SrPd4As2 in No. 65 | r²SCAN | density: 8.45 g cm⁻³ | E_compound − E_competing phases: 32 meV/atom | E_coh per atom: 4.09 eV per atom | density of states at the Fermi level: 0.40 per eV per atom
MgSiAsP in No. 24 | r2SCAN+rVV10 | density: 3.00 g cm⁻³ | E_compound − E_competing phases: 4 meV/atom | E_coh per atom: 3.77 eV per atom
CsCl-type AgCd | r²SCAN | density: 9.78 g cm⁻³ | E_compound − E_competing phases: -3 meV/atom | E_coh per atom: 2.03 eV per atom | density of states at the Fermi level: 0.25 per eV per atom
Tl2HgSnTe4 in No. 121 | r2SCAN+rVV10 | density: 7.90 g cm⁻³ | E_compound − E_competing phases: -17 meV/atom | E_coh per atom: 2.66 eV per atom
CaCdSe2 in No. 115 | r2SCAN+rVV10 | density: 4.09 g cm⁻³ | E_compound − E_competing phases: 206 meV/atom | E_coh per atom: 3.56 eV per atom
AuSb4Te7 in P-3m1 | HSE06+D3 | density: 7.58 g cm⁻³ | E_compound − E_competing phases: 20 meV/atom
CuAu-ordered In0.5Al0.5As in No. 115 | r²SCAN | density: 4.75 g cm⁻³ | E_compound − E_competing phases: 14 meV/atom | E_coh per atom: 3.43 eV per atom
AgBSe2 in I-42d | r²SCAN | density: 6.01 g cm⁻³ | E_compound − E_competing phases: 54 meV/atom | E_coh per atom: 3.65 eV per atom
HgIn2Te2 in P21/m | r2SCAN+rVV10 | density: 7.55 g cm⁻³ | E_compound − E_competing phases: 86 meV/atom | E_coh per atom: 2.47 eV per atom | density of states at the Fermi level: 0.35 per eV per atom
LaOBr (lanthanum oxide bromide) in No. 129 | r2SCAN+rVV10 | density: 6.13 g cm⁻³ | E_compound − E_competing phases: -182 meV/atom | E_coh per atom: 6.17 eV per atom; vs experiment: density = 6.11 g/cm³ (PbFCl type, X-ray density from lattice constants, X-ray diffraction)
MgZn2P2 in No. 164 | r²SCAN | density: 4.17 g cm⁻³ | E_compound − E_competing phases: -28 meV/atom | E_coh per atom: 2.77 eV per atom
Ba2GeSi3O10 in No. 4 | r²SCAN | density: 3.97 g cm⁻³ | E_compound − E_competing phases: 17 meV/atom | E_coh per atom: 6.08 eV per atom
BiSc4Te3 in P63/mmc | r²SCAN | density: 6.14 g cm⁻³ | E_compound − E_competing phases: 5 meV/atom | E_coh per atom: 4.37 eV per atom | density of states at the Fermi level: 0.54 per eV per atom
D88 Zr5Si3 | r²SCAN | density: 5.81 g cm⁻³ | E_compound − E_competing phases: 22 meV/atom | E_coh per atom: 6.17 eV per atom | density of states at the Fermi level: 0.37 per eV per atom; vs experiment: density = 6 g/cm³ (Mn5Si3 type)
fcc elemental tin | r2SCAN+rVV10 | density: 7.35 g cm⁻³ | E_compound − E_competing phases: 188 meV/atom | E_coh per atom: 3.28 eV per atom | density of states at the Fermi level: 0.50 per eV per atom; vs experiment: Sn (I41/amd): density = 7.304 g/cm³ (293 K); Sn (phase not stated): cohesive energy = 301 kJ/mol, or 3.12 eV per atom (atomization enthalpy at 0 K)
Ta2S in No. 129 | vdW-DF3-opt2 | density: 13.00 g cm⁻³ | E_compound − E_competing phases: 38 meV/atom | density of states at the Fermi level: 0.64 per eV per atom
MgAg6Sn in Pmm2 | r²SCAN | density: 9.05 g cm⁻³ | E_compound − E_competing phases: 24 meV/atom | E_coh per atom: 2.82 eV per atom | density of states at the Fermi level: 0.31 per eV per atom
AcTaO4 in No. 36 | r2SCAN+rVV10 | density: 9.29 g cm⁻³ | E_compound − E_competing phases: -92 meV/atom | E_coh per atom: 7.51 eV per atom
La6IrO12 in No. 148 | r²SCAN | density: 6.64 g cm⁻³ | E_compound − E_competing phases: -12 meV/atom | E_coh per atom: 6.54 eV per atom
Zn3Al2O6 in No. 160 | r²SCAN | density: 5.00 g cm⁻³ | E_compound − E_competing phases: 119 meV/atom | E_coh per atom: 4.92 eV per atom
BaMg4Si3 in No. 123 | r²SCAN | density: 2.90 g cm⁻³ | E_compound − E_competing phases: -11 meV/atom | E_coh per atom: 3.20 eV per atom | density of states at the Fermi level: 0.11 per eV per atom
ZnGeO3 (zinc metagermanate) in No. 62 | r2SCAN+rVV10 | density: 6.72 g cm⁻³ | E_compound − E_competing phases: 88 meV/atom | E_coh per atom: 4.61 eV per atom
TaCoNi2 in No. 38 | r²SCAN | density: 12.50 g cm⁻³ | E_compound − E_competing phases: 12 meV/atom | E_coh per atom: 5.72 eV per atom | density of states at the Fermi level: 0.21 per eV per atom
Li2MgHfS4 in No. 119 | r2SCAN+rVV10 | density: 4.14 g cm⁻³ | E_compound − E_competing phases: 50 meV/atom | E_coh per atom: 4.70 eV per atom